Computed values

formula  case  method  remark  result
amorphous SiO₂ surface model (OH coverage = 4.1 nm⁻²)  band of the antisymmetric Si-C stretch of CH3 bonded to Si (mixed with the rock of CH3 bonded to Si; skeletal bend at Si bonded to two C, N and O; one mode per cell) at the reacting site after the step O-H* + SiMe3(NMe2) → O-SiMe2(NMe2)* + CH4, cell area 1.5 nm²  PBEsol  not checked against measurements; one small patch, and a learned potential made the glass; the product may have lower forms  IR band intensity per simulation cell (electric field along the surface normal) 0.3 km/mol
Si(100)-(2×1), with one NH2 and one H on each dimer, and every NH2 on the same side of the row  band of the bend of SiH bonded to three Si (8 modes per cell), 1.2 nm² cell  PBEsol  not checked against measurements; rough, from few k-points  I_IR per cell (in-plane, x + y) 2300 km/mol
β-Si₃N₄(0001) covered with NH₂ (6.0 nm⁻²) and NH (6.0 nm⁻²)  band of the symmetric N-H stretch of weakly hydrogen-bonded NH2 bonded to Si (one mode per cell) at the reacting site after the step N-MoCl4* + NH3 → N-MoCl3(NH2)* + HCl (earlier: MoCl5 binds at N-H and loses Cl as HCl; one surface proton had also moved), cell area 1.5 nm²  r2SCAN+rVV10  not checked against measurements; the product may have lower forms  IR band intensity per simulation cell (electric field along the surface normal) 6.8 km/mol
H-saturated Si₀.₅Ge₀.₅(100)-(2×1) with one H per dimerized surface atom  band of the Ge-H stretch of GeH bonded to Ge and two Si (one mode per cell) at the reacting site before the step Si-H* + MoO2Cl2 → Si-MoO2Cl* + HCl, cell area 1.2 nm²  PBEsol  not checked against measurements; one random arrangement of the alloy; rough, from few k-points  I_IR per cell (in-plane, x + y) 53 km/mol